DFT results

At the DFT (PBEsol) level, the band of the symmetric C-H stretch of CH3 bonded to N (4 modes per cell) at the reacting site before the step O-Hf(C5H5)(NMe2)2* → O-HfH(C5H5)(NMe2)* + MeN=CH2 (earlier: HfCp(NMe2)3 binds at O-H and loses NMe2 as HNMe2) on α-cristobalite SiO2(101) with 4.9 single silanols per nm² (1.6 nm² cell) (remark: not checked against measurements; rough, from few k-points) shows an integrated IR absorption intensity per cell, summed over both in-plane polarisations of 210 km/mol.
According to ωB97M-V//ωB97X-D3(BJ), gaseous V(vinyl)Cl3 (name: trichloro(vinyl)vanadium) has a V 3d character of the vertically ionized orbital of 77 %, a Cl 3p character of the vertically ionized orbital of 19 % and an rms radius of the hole orbital for vertical ionization of 1.3 Å.
According to r2SCAN+rVV10 on rescaled rev-vdW-DF2 geometries, a substitutional Sb impurity at a lattice site 4.6 Å beneath the (111) surface of Pt (remark: the same calculation in rev-vdW-DF2 missed its lab check on pure metals) has a reaction energy of Sb-for-Pt substitution by SbH3 gas, with 3/2 H2(g) and solid Pt as by-products of -2.14 eV.
According to DFT (r2SCAN), an O atom (of a hydroxyl; neighbours In at 2.16 Å (which has 6 O), In at 2.25 Å (6 O), Zn at 2.26 Å (5 O), Zn at 2.45 Å (5 O); H at 0.969 Å; 0.97 Å from the defect) at interstitial H (charge +1; as a hydroxyl; nearest metals In at 2.5 Å, Zn at 2.5 Å, Zn at 2.7 Å, Zn at 2.7 Å and In at 2.7 Å) in a-InGaZnO4 (cooling rate 270 K/ps) (remark: not checked against measurements; a learned potential made the glass; without the cell's charged background, about 0.2 eV higher per unit of positive charge; with the core hole its sign may differ) has an initial-state O 1s binding energy relative to the average for oxygen in the defect-free film of 0.90 eV and an initial-state chemical shift of the O 1s XPS binding energy from the same atom's defect-free value of 1.48 eV.
According to DFT (r2SCAN), H_i in ζ-niobia has a Bader charge of the H atom in charge state +1 of 0.63 e.
According to r2SCAN+rVV10, a polar Pca2_1 Hf0.5Zr0.5O2(111) slab between the (0001) faces of two ruthenium electrodes shorted together (6 cation planes thick, ordered alloy, hcp Ru strained to fit the film, abrupt single-domain model, polarization counted from cubic fluorite, with Si in place of all the outermost cations at its top interface, polarized away from the top interface, at the interface that the polarization points toward) (remark: not checked against measurements; the film became distorted at an interface) has an interplanar distance from the film's interfacial cation layer to the nearest electrode plane of 2.79 Å, a buckling of the interfacial electrode plane of 0.16 Å, a Bader charge per unit area of the electrode half nearer the interface of -0.78 e/nm², an average net charge on the film's outermost oxygen atoms from Bader analysis of -1.27 e and a largest outward offset of the film's O from its terminal cation layer of 0.79 Å.
At the r2SCAN+rVV10 level, one Xe atom in Si27C18O45H54 model of organosilicate glass (SiCOH) with a methyl-to-silicon ratio of 2:3 (at one cell's bottleneck, centred 1.74 Å from the nearest atom of the undisturbed glass, closest contact Xe to H 2.88 Å) (remark: not checked against measurements; the glass is a bond-switching model; the top is approximate, as no saddle converged) shows a permeation barrier (highest point on the lowest-barrier path through the glass, relative to the free gas) of 0.15 eV, a percolation barrier for diffusion through the glass, measured from the deepest site of 0.44 eV and a ΔE_ZPE for the barrier to permeation of 0.01 eV.
At the PBEsol on r2SCAN+rVV10 geometries level, a shorted parallel-plate capacitor made of (0001)-oriented WZ Al0.67Sc0.33N and (111)-oriented, titanium-terminated TiN electrodes (8 cation planes thick, ordered alloy with zigzag chains of the rarer cation, rock-salt TiN strained to fit the film, abrupt single-domain model, with 1 N added for each outermost cation at its top interface, polarized away from the top interface) (remark: not checked against measurements; the electrode is strained by up to 5.6%; an electrode reconstructed; includes any change in the interface's reconstruction) shows an energy of the N-enriched interface relative to the stoichiometric one (N2 reservoir at 0 K, no corrections) of -0.65 eV per N added.
According to r2SCAN on r2SCAN+rVV10 geometries, the reaction Si-N + H2O → Si-OH + H-N of one molecule with one Si-N bond in amorphous silicon nitride with 20 at.% incorporated H (SiN:H, simulated as Si44N62H26) (at one 1.74 Å bond picked for a low transition state, with the attacked Si bonded to 4 N, and the leaving N to 1 H and 2 Si at angles of 115° and 124° to the bond) (remark: not checked against measurements; the glass is a bond-switching model) has an energy of the unreacted molecule adjacent to the bond vs. the isolated molecule and guest-free glass of 0.26 eV.
At the DFT (r2SCAN) level, the C_Si–F_C pair in 4H-silicon carbide (4H polytype, charge -1, Cs symmetry, atom: the defect's C, with 3 C as neighbours) shows an Einstein wavenumber ν̃_E in the stiffest direction with the remaining atoms held fixed of 750 cm⁻¹, an Einstein wavenumber along the intermediate principal axis (all other atoms fixed) of 722 cm⁻¹ and a lowest principal Einstein frequency of the atom with the rest of the lattice held fixed of 490 cm⁻¹.
At the LAK on r2SCAN geometries level, an O atom (bonded to 3 Ga; 3.63 Å from the defect) at an O vacancy (charge 0; the missing O was bonded to 3 Ga; nearest metals Ga at 1.7 Å, Ga at 1.9 Å, Ga at 3.1 Å, Ga at 3.2 Å and Ga at 3.7 Å) in amorphous Ga2O3 (remark: such values missed their lab check; a learned potential made the glass; includes a lasting rearrangement of the glass) shows a NQCC C_Q for ¹⁷O of 5.51 MHz.
At the optB88-vdW//rev-vdW-DF2 level, CH3CH2C(a) → CH3CHC(a) + H(a) on the Al-terminated (110) face of Al3Ti (remark: not checked against measurements) shows an energy change of the surface reaction, each species adsorbed on its own of 0.29 eV.
At the r2SCAN+rVV10 level, one Nb atom on a free-standing pristine MoSe2 monolayer with the trigonal prismatic 1H structure (where it lands) (remark: this method missed its lab check) shows a perpendicular distance from the mid-plane of the sheet of 3.07 Å.
At the HISS level, O vacancy near the amorphous Al2O3/amorphous In3GaZn2O8 interface (3.3 Å into the amorphous Al2O3 from interface 1, at a site bonded to 4 Al) (remark: one site in one model; one charge is only metastable; not converged with the cell's size; a lower structure may be missing; the same calculation in HSE06 missed its lab check) shows a thermodynamic transition level ε(+2/0) relative to the valence band maximum of amorphous In3GaZn2O8 of 4.41 eV.
At the hybrid DFT (HSE06) level, Si_Al in In3AlAs4 (P-43m, #215) (an ordered alloy) (remark: this method missed its lab check) shows an upper limit of the stable charge-state range of 1 e and a lowest value of q among the stable charge states of 0.00 e.
According to optB88-vdW//rev-vdW-DF2, the splitting of surface-bound CHCHCHC into surface-bound CHCHC and CH on the Si-terminated (210) face of TiSi (b shortest, a longest) (remark: not checked against measurements) has an energy change of the surface reaction, each species adsorbed on its own of 0.54 eV.
At the CCSD(T)//ωB97X-D3(BJ) level, the splitting of a free RuOBr3 molecule into neutral RuBr3 and O fragments (remark: not checked against measurements; some of this molecule's thresholds have a large triples correction) shows a bond dissociation energy at 0 K of 4.35 eV.
According to DFT (r2SCAN), a Ge dangling bond back-bonded to three Ge atoms near the GeO2/Ge(001) interface (0.9 Å into the Ge from interface 1, total charge 0, reaction: Ge-H + H′2 → Ge-H′ + HH′) (remark: one path at one site in one model; not checked against measurements) has an initial state (IS) energy with the noninteracting neutral passivated defect and H2 gas molecule as the reference of 0.14 eV, an energy of the transition state with respect to a lone neutral passivated site and a free H2 molecule of 3.02 eV and an energy of the final state with respect to the neutral passivated site alone and a free H2 molecule of 0.11 eV.
According to r2SCAN+rVV10 with HSE06 band edges, H_i in indium(III) phosphide (in the growth that favours it most, with chemical potentials relative to the elements of -0.71 eV for H) (remark: not checked against measurements) has a defect formation energy at the valence band maximum (q = +1) of 0.91 eV, a defect formation energy at the valence band maximum (q = -1) of 3.34 eV and a formation energy ΔE_f with the Fermi level at the center of the bandgap of 1.61 eV.
According to ωB97X-D3(BJ), the gas-phase reaction Al(CH3)3 + SiH3OSiOSiH3 → Al(Si(CH3)(OSiH3)2)(CH3)2 (second reactant: a molecular model of a twofold Si, which is a silylene; surface modeled: silica) (remark: the new group bends back onto the metal, which a surface may not allow) has a Δ_rS(298 K, 1 bar) of -186.7 J/(mol K) and a reaction zero-point energy change ΔE_ZPE of 11.6 kJ/mol.
At the HSE06 + Boltzmann transport with a constant mean free path level, NbPtGe (Pnma, #62) (r2SCAN structure, axes b < a < c) (remark: not checked against measurements) shows a relative resistivity change in a transverse magnetic field (orbital effect, averaged over three axes, B times mean free path of 100 T nm) of 2.7 %, a relative resistivity change in a transverse magnetic field (orbital effect, averaged over three axes, B times mean free path of 1000 T nm) of 77 %, an orbital contribution to the longitudinal magnetoresistance at Bλ = 100 T nm, averaged over x, y and z of 2.0 % and an orbital contribution to the longitudinal magnetoresistance at Bλ = 1000 T nm, averaged over x, y and z of 40 %.
According to scalar-relativistic r2SCAN, a free pair of neutral cesium and hafnium atoms (lowest electronic state found, classical scattering by the repulsive part of the potential, by centre-of-mass energy) (remark: not checked against measurements) has a momentum-transfer cross section at 100 eV of 5.98 Å², a momentum-transfer cross section at 300 eV of 3.77 Å², a momentum-transfer cross section at 1000 eV of 2.12 Å² and a momentum-transfer cross section at 3000 eV of 1.19 Å².
According to HSE06 ΔSCF, a Si atom (bonded to 3 Si at 2.35 to 2.49 Å; 2.0 Å from the defect's centre; 7.8 Å into the Si from the interface) at a Si vacancy (charge 0; 8.8 Å into the Si from the interface) in a stack of SiO2 film on the Si(001) substrate in model 3 (remark: atoms' shifts narrowly missed their lab check; one small model of the interface; the frozen core made Si's shifts 12% too large in test molecules; not converged with the cell's size) has a Si 2p binding energy minus its mean over interior atoms of the silicon without the defect of 0.05 eV.
At the hybrid DFT (HSE06) level, the C_Si–Sb_Si pair in silicon (charge 0, spin 1/2, about C3v symmetry, nucleus: Sb with 3 Si at 2.57 to 2.58 Å and 1 C at 2.58 Å, part of the defect, 2.58 Å from the atom with the most spin) shows a f component of the site's PAW-sphere spin magnetisation of 0.002 electrons.